DFT results

## rhombohedral Ir$_{2}$CdMgSr$_{6}$O$_{12}$ [R32]
DFT (r2SCAN) results
remark: doubtful: it includes the strain energy of another functional's geometry
E$_{mix}$ (ref. Sr$_{3}$CdIrO$_{6}$ and Sr$_{3}$MgIrO$_{6}$, both R-3c): 2.871 meV atom⁻¹